Simulation summary

## a-InGaZnO4 (cooling rate 3 K/ps), O atom (bonded to 1 In and 2 Zn; 3.72 Å from the defect) at interstitial H (charge -1; as a hydroxyl; nearest metals Zn at 2.2 Å, In at 2.6 Å, Ga at 2.6 Å, In at 2.7 Å and In at 2.8 Å)
DFT-r2SCAN results
remark: not checked against measurements; a learned potential made the glass; metals trap two of the electrons, and in HSE06 such forms are almost never as stable as charge +1; includes a lasting rearrangement of the glass; without the cell's charged background, about 0.2 eV higher per unit of positive charge; with the core hole its sign may differ
O 1s BE shift (initial state only) vs. mean O BE of the defect-free film: -0.33 eV
initial-state ΔBE(O 1s) vs. the same atom without the defect: -0.06 eV